Computed values

Calculations on rhombohedral ScVC2 in R-3m, no. 166 ((10-10) in-plane biaxial strain of +2.4%) with PBE yield a strain normal to the (10-10) plane of -1.452 %.
With PBE, we obtain for anatase (titanium dioxide) (uniaxial strain ε = -2% along [110]) a calculated band gap of 2.1 eV. As measured, unstrained TiO2 (anatase, I41/amd) has a band gap of 3.2 eV.
Calculations on HfTaO4 in P21/c with r2SCAN (remark: doubtful) yield a density of states within about 0.4 eV of the Fermi level of 0.466 states/eV per atom.
With PBE, we obtain for cubic LiCaTiH6 in F-43m, no. 216 a magnetic moment of 0.1 μB per atom.
With PBE, we obtain for indium antimonide-I (under uniaxial strain of +2% in the [110] direction, other dimensions fixed) a mean distance to the nearest neighbour of 2.885 Å, a shortest distance from Sb to its first shell of neighbours of 2.885 Å and a longest distance from Sb to its first shell of neighbours of 2.900 Å.
With PBEsol, we obtain for ScAlO3 in R32 (on the lattice of ScGaO3) a mean distance to the nearest neighbour of 1.997 Å and a mean distance from the Al site to its 6 nearest neighbours of 1.994 Å.
Calculations on 1T-titanium diselenide (at 1 gigapascals) with PBE+D3(BJ) yield a density of states within about 0.2 eV of the Fermi level of 0.314 states/eV per atom and a mean Fermi velocity of 4.339 10⁵ m/s.
Calculations on rhombohedral lanthanum tantalate in R-3m, no. 166 with PET-OMat-S+D3(BJ) (machine-learned potential) yield a lowest optical phonon at the zone centre (negative if imaginary) of -129.7 cm⁻¹.
Calculations on orthorhombic ordered Na0.5Li0.5C in Imm2, no. 44 (+3% (010) biaxial strain, out-of-plane dimension fixed) with PBE yield an energy relative to the unstrained cell of 3.183 meV/atom and a mean in-plane stress, positive in tension of 1.491 GPa.
Calculations on monoclinic Sr5V2SbO10 in Cm, no. 8 with r2SCAN yield a calculated gap between filled and empty bands at the mesh's k-points, which can be wider than the band gap (0 if under 0.1 eV) of 0.00 eV.
With MACE-MPA-0 (machine-learned potential), we obtain for orthorhombic Pt3Zn3AlIn in Amm2, no. 38 (remark: without LO-TO splitting) a highest zone-center phonon of 319 cm⁻¹.
With LDA, we obtain for trigonal InAlSeTe in P3m1, no. 156 (+1.6% (0001) biaxial strain, out-of-plane dimension fixed) a hole mass (harmonic mean over directions) of 0.240 m_e, an energy relative to the unstrained cell of 4.198 meV/atom and a mean in-plane stress, positive in tension of 1.395 GPa.
With PBEsol, we obtain for orthorhombic ZnGeO2 in Cmc21, no. 36 a density of 6.084 g/cm³, a mean distance to the nearest neighbour of 1.897 Å, a lattice constant b of 4.717 Å, a lattice constant c of 9.259 Å and a mean distance from the Zn site to its 5 nearest neighbours of 2.188 Å.
With HSE06, we obtain for YSc2InN4 in Pmm2 (+1% biaxial strain in the (001) plane) a calculated smallest direct gap of 1.829 eV.
Calculations on orthorhombic Ba2Ru2N3F3 in Fmm2, no. 42 (under uniaxial strain of +1.6% in the [100] direction, other dimensions fixed) with PBE yield a mean distance to the nearest neighbour of 2.229 Å, a shortest distance from Ru to its first shell of neighbours of 1.743 Å and a longest distance from Ru to its first shell of neighbours of 1.859 Å.
With PET-MAD-S 1.6 (machine-learned potential), we obtain for PbCd2SSe2 in P-3m1 (remark: without LO-TO splitting) a highest zone-center phonon of 222 cm⁻¹.